With DFT (r2SCAN), we obtain for tetragonal CdCuAgGeSe4 (I-4, no. 82) a formation enthalpy of -0.39 eV atom⁻¹.